[r2SCAN+rVV10] Sn2IrO6 (space group Pnnm) (remark: the magnetic order is undecided): net magnetic moment = 0.11 μB per atom
[DFT-HSE06] ordered CaMg0.5Zn0.5AsI (space group P3m1): calculated least direct gap = 1.96 eV, density = 3.95 g/cm³
[r2SCAN+DMFT at 600 K with a fixed double counting, paramagnetic] AgMo6Te6 (space group C2/m): paramagnet's gap by DMFT = 0.0 eV, mass enhancement by DMFT = 1.04, electronic heat capacity coefficient γ by DMFT, per formula unit = 9.0 mJ/(mol K²), largest instantaneous local moment along one axis by DMFT = 1.72 μB, paramagnet's largest lasting local moment along one axis by DMFT = 0.10 μB
[DFT-r2SCAN] LaYMo2N6 (space group P1): net magnetic moment = 0.00 μB per atom
[DFT-r2SCAN] tetragonal perovskite PbVO3: net magnetic moment = 0.00 μB per atom
[r2SCAN+rVV10] SrGe4 (space group R-3m): formation energy = -0.30 eV per atom
[r2SCAN+rVV10] Cu2Se3 (space group C2/m): density = 6.08 g/cm³, energy above competing phases = 15 meV/atom, cohesive energy = 3.42 eV/atom, states at Fermi level = 0.39 per eV per atom
[r2SCAN+rVV10] YZr2Te3 (space group P-6m2): volume = 25.6 Å³ per atom
[DFT-r2SCAN] In2O3 (space group P2_1/c): formation energy = -1.79 eV per atom [experiment: In2O3 (Ia-3): formation enthalpy = -927.4 kJ/mol (298 K)]
[r2SCAN+DMFT at 600 K with a fixed double counting] VBi3 (space group Pnma), double counting: fixed, bands: r2scan, kelvin: 600: magnetic ions' share of the states at the poorer edge of the gap by DMFT, taken as 0 if there is no gap or a wide band sets it = 0.00 %
[r2SCAN+rVV10] La2ZnNiS6 (space group P2_1/c): calculated least direct gap = 0.94 eV
[r2SCAN+rVV10] Mg2SiSe4 (space group I-4): shear modulus = 19 GPa, Young's modulus = 48 GPa
[DFT-r2SCAN] Al3Sn2F17 (space group Cm): volume = 14.0 Å³ per atom
[DFT-r2SCAN] Ga2V5S8 (space group P1): shear modulus = 44 GPa, Young's modulus = 108 GPa
[DFT-r2SCAN] Ca2Ga(CN2)2N (space group R3m): formation energy = -0.73 eV per atom
[DFT-r2SCAN] ZrRuSb (space group F-43m): formation energy = -0.66 eV per atom